Simulation summary

transition-state theory on HSE06-D3(BJ)//r²SCAN+rVV10 with a CCSD(T) cluster correction run on (101) surface of α-cristobalite SiO2 with 4.9 chlorine atoms per square nanometer, etch step (*O)3SiCl + H2O(g) → (*O)2SiCl(OH) + *OH (H2O breaking the Si-O back bond), cell area 1.63 nm² (remark: r2SCAN+rVV10 missed its lab check on barriers) finished: log10 of the rate of crossing the barrier in s⁻¹ (from the gas at 1 Torr, per free site, 25 °C) = -20.2, log10 of the rate of crossing the barrier in s⁻¹ (from the gas at 1 Torr, per free site, 250 °C) = -10.6, log10 of the rate of crossing the barrier in s⁻¹ (from the gas at 1 Torr, per free site, 600 °C) = -5.4, log10 of the rate constant of crossing the barrier in s⁻¹ (from the adsorbed state, 25 °C) = -13.3
transition-state theory on RPBE//r²SCAN+rVV10 run on Ge(111) with a monolayer of H (one on each outermost Ge atom), etch step (*Ge)SiH2Cl + HF(g) → *GeH + SiH2ClF(g) (HF breaking the last Si-Ge back bond), cell area 1.25 nm² (remark: r2SCAN+rVV10 missed its lab check on barriers) finished: log10 of the rate of crossing the barrier in s⁻¹ (from the gas at 1 Torr, per free site, 25 °C) = -21.9, log10 of the rate of crossing the barrier in s⁻¹ (from the gas at 1 Torr, per free site, 250 °C) = -11.4, log10 of the rate of crossing the barrier in s⁻¹ (from the gas at 1 Torr, per free site, 600 °C) = -5.7
transition-state theory on r²SCAN+rVV10 run on β-Si3N4(0001) with 6.0 NH2 and 6.0 NH per nm², etch step (*N)HfF3 + HCl(g) → *NH + HfClF3(g) (HCl breaking the last Hf-N back bond; once the site has reacted with 2 HF; Hf in place of the reacting Si atom; the site also has a dative bond to *NH2), 1.50 nm² cell (remark: this method missed its lab check on barriers; a higher saddle may lie on the way) finished: log10 of the rate of crossing the barrier in s⁻¹ (from the gas at 1 Torr, per free site, 250 °C) = -4.2, log10 of the rate of crossing the barrier in s⁻¹ (from the gas at 1 Torr, per free site, 600 °C) = -1.7, log10 of the rate constant of crossing the barrier in s⁻¹ (from the adsorbed state, 25 °C) = -14.3, log10 of the rate constant of crossing the barrier in s⁻¹ (from the adsorbed state, 250 °C) = -2.7, log10 of the rate constant of crossing the barrier in s⁻¹ (from the adsorbed state, 600 °C) = 3.5
transition-state theory on HSE06-D3(BJ)//r²SCAN+rVV10 run on hydroxylated monoclinic HfO2(-111), with 2.3 terminal OH and 2.3 bridging OH per nm², reaction O-H* + SiH3Cl → O-SiH3* + HCl (first ligand exchange), 1.31 nm² cell (remark: r2SCAN+rVV10 missed its lab check on barriers; a higher saddle may lie on the way; a lower path may exist; other bonds change too) finished: log10 of the rate of crossing the barrier in s⁻¹ (from the gas at 1 Torr, per free site, 400 °C) = 2.1, log10 of the rate constant of crossing the barrier in s⁻¹ (from the adsorbed state, 100 °C) = -6.3, log10 of the rate constant of crossing the barrier in s⁻¹ (from the adsorbed state, 200 °C) = -1.8, log10 of the rate constant of crossing the barrier in s⁻¹ (from the adsorbed state, 300 °C) = 1.1, log10 of the rate constant of crossing the barrier in s⁻¹ (from the adsorbed state, 400 °C) = 3.1
transition-state theory on HSE06-D3(BJ)//r²SCAN+rVV10 run on clean AlAs(110) slab, reaction GeH4(g) → GeH3* + H* (dissociative adsorption; GeH3 goes to the Al atom and H to the As atom) at two bonded surface atoms (bare Al and bare As), cell area 1.36 nm² (remark: r2SCAN+rVV10 missed its lab check on barriers) finished: log10 of the rate of crossing the barrier in s⁻¹ (from the gas at 1 Torr, per free site, 400 °C) = -0.7, log10 of the rate of crossing the barrier in s⁻¹ (from the gas at 1 Torr, per free site, 550 °C) = 0.1, log10 of the rate of crossing the barrier in s⁻¹ (from the gas at 1 Torr, per free site, 700 °C) = 0.7, log10 of the rate constant of crossing the barrier in s⁻¹ (from the adsorbed state, 400 °C) = 4.7, log10 of the rate constant of crossing the barrier in s⁻¹ (from the adsorbed state, 550 °C) = 6.1, log10 of the rate constant of crossing the barrier in s⁻¹ (from the adsorbed state, 700 °C) = 7.1
transition-state theory on rev-vdW-DF2//r²SCAN+rVV10 run on otherwise H-passivated 4H-SiC (11-20) surface, reaction SiCl3CH3(g) → SiCl2CH3* + Cl* (dissociative adsorption; SiCl2CH3 goes to the C atom and Cl to the Si atom) at two bonded surface atoms (bare Si and bare C), cell area 1.07 nm² (remark: r2SCAN+rVV10 missed its lab check on barriers) finished: log10 of the rate of crossing the barrier in s⁻¹ (from the gas at 1 Torr, per free site, 1100 °C) = 0.9, log10 of the rate of crossing the barrier in s⁻¹ (from the gas at 1 Torr, per free site, 1350 °C) = 0.9, log10 of the rate of crossing the barrier in s⁻¹ (from the gas at 1 Torr, per free site, 1600 °C) = 0.9, log10 of the rate constant of crossing the barrier in s⁻¹ (from the adsorbed state, 1100 °C) = 9.7, log10 of the rate constant of crossing the barrier in s⁻¹ (from the adsorbed state, 1350 °C) = 10.0, log10 of the rate constant of crossing the barrier in s⁻¹ (from the adsorbed state, 1600 °C) = 10.2
transition-state theory on RPBE//r²SCAN+rVV10 run on hydroxylated α-Al2O3 (0001) with a bridging OH density of 15.3 nm⁻², reaction O-Al(OMe)2* + H2O → O-Al(OH)(OMe)* + MeOH (co-reactant's ligand exchange; following O-H* + Al(OMe)3 → O-Al(OMe)2* + MeOH; the grafted Al is bonded to one O and two OH of the surface), cell area 1.37 nm² (remark: r2SCAN+rVV10 missed its lab check on barriers) finished: log10 of the rate of crossing the barrier in s⁻¹ (from the gas at 1 Torr, per free site, 100 °C) = -1.5, log10 of the rate of crossing the barrier in s⁻¹ (from the gas at 1 Torr, per free site, 200 °C) = -0.8, log10 of the rate of crossing the barrier in s⁻¹ (from the gas at 1 Torr, per free site, 300 °C) = -0.3, log10 of the rate of crossing the barrier in s⁻¹ (from the gas at 1 Torr, per free site, 400 °C) = 0.1
transition-state theory on rev-vdW-DF2//r²SCAN+rVV10 run on clean (111)A surface of InP with 2×2 reconstruction, reaction Sb(CH3)3(g) → Sb(CH3)2* + CH3* (dissociative adsorption; Sb(CH3)2 goes to the P atom and CH3 to the In atom) at two bonded surface atoms (bare In and bare P), 1.80 nm² supercell (remark: r2SCAN+rVV10 missed its lab check on barriers; a higher saddle may lie on the way; a spin crossing wasn't calculated; its electronic state is in doubt; the path was followed in a higher electronic state) finished: log10 of the rate of crossing the barrier in s⁻¹ (from the gas at 1 Torr, per free site, 400 °C) = -7.5, log10 of the rate of crossing the barrier in s⁻¹ (from the gas at 1 Torr, per free site, 550 °C) = -6.0, log10 of the rate of crossing the barrier in s⁻¹ (from the gas at 1 Torr, per free site, 700 °C) = -4.9, log10 of the rate constant of crossing the barrier in s⁻¹ (from the adsorbed state, 400 °C) = 0.1, log10 of the rate constant of crossing the barrier in s⁻¹ (from the adsorbed state, 550 °C) = 2.2, log10 of the rate constant of crossing the barrier in s⁻¹ (from the adsorbed state, 700 °C) = 3.7
transition-state theory on HSE06-D3(BJ)//r²SCAN+rVV10 run on Si(100)-2×1 fully terminated by H–Si–Si–H dimers, reaction Si-H* + TaCl5 → Si-Cl* + TaHCl4 (ligand's swap with surface hydrogen), cell area 1.18 nm² (remark: not checked against measurements) finished: log10 of the rate of crossing the barrier in s⁻¹ (from the gas at 1 Torr, per free site, 200 °C) = -0.8, log10 of the rate of crossing the barrier in s⁻¹ (from the gas at 1 Torr, per free site, 300 °C) = -0.6, log10 of the rate of crossing the barrier in s⁻¹ (from the gas at 1 Torr, per free site, 400 °C) = -0.4, log10 of the rate constant of crossing the barrier in s⁻¹ (from the adsorbed state, 100 °C) = -1.5, log10 of the rate constant of crossing the barrier in s⁻¹ (from the adsorbed state, 200 °C) = 1.4, log10 of the rate constant of crossing the barrier in s⁻¹ (from the adsorbed state, 300 °C) = 3.3
transition-state theory on HSE06-D3(BJ)//r²SCAN+rVV10 run on otherwise H-passivated Ge(001)-2×1 surface, reaction AsH3(g) → AsH2* + H* (dissociative adsorption; AsH2 goes to the Ge atom and H to the Sn atom) at the two atoms of one dimer (bare Ge and bare Sn), 2.56 nm² supercell (remark: r2SCAN+rVV10 missed its lab check on barriers; a lower path may exist) finished: log10 of the rate of crossing the barrier in s⁻¹ (from the gas at 1 Torr, per free site, 300 °C) = 2.3, log10 of the rate of crossing the barrier in s⁻¹ (from the gas at 1 Torr, per free site, 400 °C) = 2.3, log10 of the rate of crossing the barrier in s⁻¹ (from the gas at 1 Torr, per free site, 500 °C) = 2.3, log10 of the rate constant of crossing the barrier in s⁻¹ (from the adsorbed state, 300 °C) = 4.9, log10 of the rate constant of crossing the barrier in s⁻¹ (from the adsorbed state, 400 °C) = 6.0, log10 of the rate constant of crossing the barrier in s⁻¹ (from the adsorbed state, 500 °C) = 6.8
transition-state theory on r²SCAN+rVV10 run on 5-coordinated surface site of ScF3 (100), ligand transfer F* + SiHCl(CH3)2 → Cl* + SiHF(CH3)2, which hands Cl to a top Sc atom (originally bonded to 5 F), 1.62 nm² supercell (remark: this method missed its lab check on barriers; a lower path may exist) finished: log10 of the rate of crossing the barrier in s⁻¹ (from the gas at 1 Torr, per free site, 150 °C) = 3.0, log10 of the rate of crossing the barrier in s⁻¹ (from the gas at 1 Torr, per free site, 250 °C) = 2.4, log10 of the rate of crossing the barrier in s⁻¹ (from the gas at 1 Torr, per free site, 350 °C) = 1.9, log10 of the rate constant of crossing the barrier in s⁻¹ (from the adsorbed state, 150 °C) = 4.2, log10 of the rate constant of crossing the barrier in s⁻¹ (from the adsorbed state, 250 °C) = 5.7, log10 of the rate constant of crossing the barrier in s⁻¹ (from the adsorbed state, 350 °C) = 6.7
transition-state theory on RPBE//r²SCAN+rVV10 run on uncovered GaAs(110) surface, reaction WF6 → WF5* + F* (dissociative adsorption), 1.35 nm² supercell (remark: r2SCAN+rVV10 missed its lab check on barriers) finished: log10 of the rate of crossing the barrier in s⁻¹ (from the gas at 1 Torr, per free site, 100 °C) = -15.6, log10 of the rate of crossing the barrier in s⁻¹ (from the gas at 1 Torr, per free site, 200 °C) = -12.1, log10 of the rate of crossing the barrier in s⁻¹ (from the gas at 1 Torr, per free site, 300 °C) = -9.8, log10 of the rate of crossing the barrier in s⁻¹ (from the gas at 1 Torr, per free site, 400 °C) = -8.1
transition-state theory on rev-vdW-DF2//r²SCAN+rVV10 run on bare WC(0001), ending in W, etch step CF4(g) → CF3 (on 3 W) + F (on 1 W) (CF4 breaking its C-F bond), 0.88 nm² cell (remark: not checked against measurements) finished: log10 of the rate of crossing the barrier in s⁻¹ (from the gas at 1 Torr, per free site, 25 °C) = -14.8, log10 of the rate of crossing the barrier in s⁻¹ (from the gas at 1 Torr, per free site, 250 °C) = -6.8, log10 of the rate of crossing the barrier in s⁻¹ (from the gas at 1 Torr, per free site, 600 °C) = -2.2, log10 of the rate constant of crossing the barrier in s⁻¹ (from the adsorbed state, 25 °C) = -6.7
transition-state theory on HSE06-D3(BJ)//r²SCAN+rVV10 run on hydroxylated h-La2O3(0001) with 10.0 OH/nm², reaction OH* + N2H4 → NHNH2* + H2O (surface group's replacement), 1.20 nm² supercell (remark: not checked against measurements; the barrier may be largely the molecule's release from another site; the products lie above the transition state; the saddle may be that of another motion) finished: log10 of the rate of crossing the barrier in s⁻¹ (from the gas at 1 Torr, per free site, 100 °C) = -2.6, log10 of the rate of crossing the barrier in s⁻¹ (from the gas at 1 Torr, per free site, 200 °C) = -1.9, log10 of the rate of crossing the barrier in s⁻¹ (from the gas at 1 Torr, per free site, 300 °C) = -1.4, log10 of the rate of crossing the barrier in s⁻¹ (from the gas at 1 Torr, per free site, 400 °C) = -1.0, log10 of the rate constant of crossing the barrier in s⁻¹ (from the adsorbed state, 100 °C) = -1.7, log10 of the rate constant of crossing the barrier in s⁻¹ (from the adsorbed state, 200 °C) = 1.3
transition-state theory on RPBE//r²SCAN+rVV10 run on hydroxylated beta-Ga2O3 (010) surface with 5.8 terminal and 5.8 bridging OH groups per square nanometre, reaction O-SnMe3* + H2O → O-SnMe2(OH)* + CH4 (co-reactant's ligand exchange; following O-H* + SnMe4 → O-SnMe3* + CH4; the grafted Sn is bonded to one O of the surface), 1.37 nm² supercell (remark: r2SCAN+rVV10 missed its lab check on barriers) finished: log10 of the rate of crossing the barrier in s⁻¹ (from the gas at 1 Torr, per free site, 100 °C) = -14.8, log10 of the rate of crossing the barrier in s⁻¹ (from the gas at 1 Torr, per free site, 200 °C) = -11.5, log10 of the rate of crossing the barrier in s⁻¹ (from the gas at 1 Torr, per free site, 300 °C) = -9.4, log10 of the rate of crossing the barrier in s⁻¹ (from the gas at 1 Torr, per free site, 400 °C) = -7.9
transition-state theory on r²SCAN+rVV10 run on symmetric-dimer (2×1) reconstruction of bare diamond(100), etch step NF3(g) → F (on 1 C) + NF2 (near the surface, with no covalent bond to it) (NF3 breaking its N-F bond), cell area 1.01 nm² (remark: not checked against measurements; r2SCAN+rVV10's magnetism here may be an artefact) finished: log10 of the rate of crossing the barrier in s⁻¹ (from the gas at 1 Torr, per free site, 25 °C) = -0.2, log10 of the rate of crossing the barrier in s⁻¹ (from the gas at 1 Torr, per free site, 250 °C) = 1.0, log10 of the rate of crossing the barrier in s⁻¹ (from the gas at 1 Torr, per free site, 600 °C) = 1.9, log10 of the rate constant of crossing the barrier in s⁻¹ (from the adsorbed state, 25 °C) = 7.1, log10 of the rate constant of crossing the barrier in s⁻¹ (from the adsorbed state, 250 °C) = 9.2